Computed values

layered hexagonal (held flat) AlN with Sc on 8.33% of the cation sites (clamped to the wurtzite phase's (0001) plane at 0% biaxial strain, one quasi-random Al44Sc4N48 cell) was studied in PBEsol (remark: not checked against measurements), where its lattice parameter a equals 3.150 Å and its c lattice parameter equals 4.412 Å. Within PBEsol, perovskite-structured SrTiO₃ ((111) film clamped to the lattice of SrMoO3, space group Cc, pseudocubic axes a ≤ b ≤ c) (remark: not checked against measurements; functionals give different space groups) is found to have a lattice parameter a of 3.918 Å, a unit-cell dimension b of 3.922 Å, a unit cell parameter c of 3.922 Å, a volume per f.u. of 60.24 Å^3, an avg. ∠M–X–M (X = anion linking MX₆ octahedra) of 170.4 ° and a greatest deviation of any interaxial angle from 90° of 0.9 °.